Computed values

surface reaction CO2_ads → CO_ads + O_ads on Ru(10-15) with 8.9 × 10¹⁴ cm⁻² of preadsorbed O, in-plane cell area 1.35 nm² by harmonic transition-state theory on optB88-vdW//rev-vdW-DF2 (remark: the same calculation in rev-vdW-DF2 missed its lab check on clean surfaces' barriers; the barrier may be too high, as the path starts above the reactants' lowest state; the layer rearranges into a higher form than its reference, and a lower one may exist; the search may have missed a lower arrangement of the layer) -> log10 kf(200 °C) in s⁻¹ 1.1, log10 kf(300 °C) in s⁻¹ 3.0, log10 kf(400 °C) in s⁻¹ 4.2, log10 of the reactive sticking probability at 300 °C, assuming no blocking by the layer -8.2